Computed values

compound, space group, system, functional, result
tantalum carbide, P6_3/mmc, -, BLYP, DOS near EF (about ±0.4 eV) 0.378 states/eV per atom
In2Ni3S2 shandite, -, "neutral Ni_{In} (6-fold site), 28 atoms per supercell", r2SCAN meta-GGA, DOS near EF (about ±0.4 eV) 0.487 states/eV per atom; near-EF spin polarization -9.43 %; cell spin magnetic moment 0.886 μ_B; maximum local spin moment 1.271 μ_B
BiCa6SiN2, Fm-3m, -, DFT (PBEsol), DOS near EF (about ±0.4 eV) 0.523 states/eV per atom
Nb2Ta3C5, C2/m, -, r2SCAN meta-GGA, DOS near EF (about ±0.4 eV) 0.310 states/eV per atom